Within PBEsol+D3(BJ), the (100) surface of AlSiP3 [Pnma] (11.7 Å film) (remark: doubtful: the cells may differ in a second way, such as a distortion that only some of them made, so their differences needn't come from the stated change) is found to have an electron affinity of 5.0 eV.
An ultrathin sheet of monoclinic Pt₄S₃Se₅ [Cm, monoclinic] (layer number N = 1) was studied in r2SCAN+D3(BJ) (remark: doubtful), where its electron affinity equals 4.2 eV.
Within HISS, the (100) surface of Ga2BN2P [Imm2] (4.8 Å film) is found to have an electron affinity of 4.1 eV.
The (11-20) surface of trigonal BiCoTlCl₆ [P312, trigonal] (film 13.4 angstroms in thickness) was studied in DFT-r2SCAN, where its electron affinity equals 4.7 eV.
The (11-20) surface of trigonal RuLaSbO₆ [P312, trigonal] (film 5.3 angstroms in thickness) was studied in DFT-r2SCAN, where its electron affinity equals 5.4 eV.
The (11-20) surface of InGa2B2P5 [R3m] (7.3 Å film) was studied in mBEEF, where its electron affinity equals 4.5 eV.
Within DFT-PBEsol, the (100) surface of tetragonal Al₂GaP₂Sb [I-4m2, tetragonal] (film 4.0 angstroms in thickness) is found to have an electron affinity of 3.8 eV.
Within r2SCAN+rVV10, the (100) surface of orthorhombic SnLa₂O₅ [Pbam, orthorhombic] (film 9.8 angstroms in thickness) is found to have an electron affinity of 3.3 eV.
The (001) surface of tetragonal Rb₄OBr₂ [I4/mmm, tetragonal] (film 8.5 angstroms in thickness) was studied in optPBE-vdW, where its electron affinity equals 2.0 eV.
An ultrathin sheet of monoclinic HfSn₂F₈ [C2/m, monoclinic] (2L) was studied in r2SCAN+rVV10, where its electron affinity equals 2.0 eV.
The (11-20) surface of rhombohedral AlNdH₆ [R-3m, rhombohedral] (film 6.3 angstroms in thickness) was studied in DFT-PBEsol, where its electron affinity equals 4.5 eV.
Within HISS, the (110) surface of orthorhombic PdNaKSe₂ [Cmc2₁, orthorhombic] (film 14.3 angstroms in thickness) is found to have an electron affinity of 3.7 eV.
The (010) surface of monoclinic SnCd₂Cs₂Te₄ [C2/m, monoclinic] (film 4.6 angstroms in thickness) was studied in DFT-HSE06, where its electron affinity equals 2.5 eV.
Within DFT-r2SCAN, the (100) surface of Ca4ZnO5 [I4] (11.0 Å film) is found to have an electron affinity of 1.2 eV.
The (110) surface of cubic AgLuCs₂F₆ [Fm-3m, cubic] (film 12.9 angstroms in thickness) was studied in WC, where its electron affinity equals 3.1 eV.
Within DFT-HSE06, the (001) surface of monoclinic BiScO₃ [P2₁/c, monoclinic] (film 3.8 angstroms in thickness) is found to have an electron affinity of 1.5 eV.
Within PBEsol+D3(BJ), the (100) surface of tetragonal Zn₅S₄Se [I-4m2, tetragonal] (film 7.7 angstroms in thickness) is found to have an electron affinity of 3.4 eV.
Within DFT-r2SCAN, the (010) surface of orthorhombic ZnCd₂Se₃ [Imm2, orthorhombic] (film 12.6 angstroms in thickness) is found to have an electron affinity of 4.2 eV.
Within HISS+SOC, the (110) surface of cubic KCsSiH₆ [F-43m, cubic] (film 5.7 angstroms in thickness) is found to have an electron affinity of 1.5 eV.
Within DFT-HSE06, the (110) surface of monoclinic calcium pyrovanadate [C2/m, monoclinic] (film 16.7 angstroms in thickness) is found to have an electron affinity of 2.9 eV.
Within DFT-r2SCAN, a sheet of AcTlI is found to have an electron affinity of 3.3 eV.
In experiments on SnS (Pnma), the electron affinity is 3.65 eV (single crystal, 300 K, XPS and IPES). The (001) surface of orthorhombic tin(II) sulfide [P2₁2₁2₁, orthorhombic] (film 13.9 angstroms in thickness) was studied in DFT-r2SCAN, where its electron affinity equals 3.4 eV.
The (11-20) surface of rhombohedral RhRaF₆ [R-3m, rhombohedral] (film 7.6 angstroms in thickness) was studied in DFT-HSE06, where its electron affinity equals 6.3 eV.
Within DFT-PBEsol, neutral V_{S} (next to 2 Mo and 1 W) in a sheet of MoWS₂Te₂ (periodic cell with 36 atoms) (remark: doubtful) is found to have an electron affinity of 3.6 eV.
The (100) surface of tetragonal HgTl₂SiSe₄ [I-42m, tetragonal] (film 11.9 angstroms in thickness) was studied in SG4, where its electron affinity equals 4.4 eV.
Within DFT-r2SCAN, the (110) surface of orthorhombic ReMoS₂Te₂ [Imm2, orthorhombic] (film 10.0 angstroms in thickness) is found to have an electron affinity of 4.4 eV.
Experiment gives CuInS2 (chalcopyrite, I-42d) an electron affinity of 4.04 eV. Within DFT (LDA), the (010) surface of orthorhombic copper indium disulfide [Pna2₁, orthorhombic] (film 3.9 angstroms in thickness) is found to have an electron affinity of 4.0 eV.
Within HISS, a thin (11-20)-oriented layer of CuSrAs (thickness: approx. 8 Å, indexing: ordered cell) (remark: doubtful: this k-mesh is coarse for a metal) is found to have an electron affinity of 2.6 eV.
Within WC, the (001) surface of CsAlSe2 [C2/c] (5.5 Å film) is found to have an electron affinity of 2.2 eV.
The (010) surface of pseudobrookite TiSc₂O₅ (film 10.2 angstroms in thickness) was studied in DFT-HSE06, where its electron affinity equals 2.9 eV.
The (110) surface of BeGeN2 [I-42d] (7.4 Å film) was studied in HSE12, where its electron affinity equals 3.3 eV.
Within DFT-HSE06, the (11-20) surface of rhombohedral InCdSbSe [R3m, rhombohedral] (film 11.2 angstroms in thickness) is found to have an electron affinity of 3.9 eV.